Computed values

FeScO3 [No. 62] was studied in r2SCAN+U, where its shear modulus equals 90 GPa and its Young's modulus of elasticity equals 235 GPa.

Within DFT-r2SCAN, FeCo3 [P4/mmm] is found to have a shear modulus of 108 GPa and a Young's modulus of elasticity of 275 GPa.